Calculated properties

Within SOGGA, monoclinic SiO₂ (#12) is found to have a bulk modulus B_0 of 241 GPa. In experiments on SiO2 (amorphous, silica glass), the bulk modulus is 37 GPa.